Computed values

formula, symmetry, case, functional, result
orthorhombic Co-Rh compound CoRh, Pnma, lattice fixed to that of CoNi, r2SCAN, mean distance to the nearest neighbour 2.409 Å; mean distance from the Rh site to its 12 nearest neighbours 2.470 Å
tetragonal Ti4CrS4 (titanium chromium sulfide), I4/m, lattice fixed to that of V4CrS4, r2SCAN, mean distance to the nearest neighbour 2.382 Å; mean distance from the Ti site to its 7 nearest neighbours 2.444 Å
orthorhombic Cu4Cd2HfSnS8, Amm2, "under uniaxial strain of +1.6% in the [100] direction, other dimensions fixed", HSE06, mean distance to the nearest neighbour 2.391 Å; shortest distance from Hf to its first shell of neighbours 2.401 Å; longest distance from Hf to its first shell of neighbours 2.403 Å
ScAl3S4F4, P3m1, on the lattice of Al3GaS4F4, HSE06+D3, mean distance to the nearest neighbour 1.883 Å
MnInGe, I4mm, -, r2SCAN, mean distance to the nearest neighbour 2.696 Å; lattice constant a 3.371 Å; lattice constant c 10.00 Å; mean distance from the In site to its 10 nearest neighbours 3.090 Å
Mg2ZnHgSe4, Cm, "+2% uniaxial strain along [100], other dimensions held", HSE06, mean distance to the nearest neighbour 2.553 Å; shortest distance from Se to its first shell of neighbours 2.498 Å; longest distance from Se to its first shell of neighbours 2.694 Å
rhombohedral Pb3ZnTe4 (lead zinc telluride), R-3m, lattice fixed to that of Pb3CdTe4, r2SCAN, mean distance to the nearest neighbour 3.176 Å; mean distance from the Zn site to its 6 nearest neighbours 3.024 Å
hexagonal HfTiAs (hafnium titanium arsenide), P-62m, lattice fixed to that of HfTiP, r2SCAN, mean distance to the nearest neighbour 2.586 Å; mean distance from the As site to its 9 nearest neighbours 2.648 Å
Pt4Ag3Sn, I4/mmm, "+2.4% biaxial strain in the (110) plane, other dimensions held", r2SCAN, mean distance to the nearest neighbour 2.854 Å; shortest distance from Ag to its first shell of neighbours 2.837 Å; longest distance from Ag to its first shell of neighbours 2.997 Å
SrMoO3, Imma, +2.25% shear strain between [100] and [001], r2SCAN, mean distance to the nearest neighbour 2.130 Å; shortest distance from O to its first shell of neighbours 1.967 Å; longest distance from O to its first shell of neighbours 2.008 Å
monoclinic GeSbTe3, P2_1/m, strained +2.25% in shear between [010] and [100], r²SCAN+rVV10, mean distance to the nearest neighbour 2.874 Å; shortest distance from Ge to its first shell of neighbours 2.762 Å; longest distance from Ge to its first shell of neighbours 3.154 Å
monoclinic Sr-Ni-Sn compound Sr2Ni6Sn, C2/m, "under uniaxial strain of +1% in the [100] direction, other dimensions fixed", r2SCAN, mean distance to the nearest neighbour 2.526 Å; shortest distance from Ni to its first shell of neighbours 2.353 Å; longest distance from Ni to its first shell of neighbours 3.061 Å